* In3SnPb2Sb3 (space group No. 146): MACE-MPA-0 (machine-learned potential) bulk modulus 27 GPa
* Pb2MgSSe2 (space group Imm2): PET-MAD-S 1.6 (machine-learned potential) volume 25.6 Å³ per atom
* Ga3AlAs2Bi2 (space group No. 35): DFT-PBEsol bulk modulus 53 GPa
* La4Pd2Zn2BC (space group I4/mmm), -1.2% uniaxial strain along [100]: DFT-r2SCAN (remark: without LO-TO splitting) highest zone-center phonon 797 cm⁻¹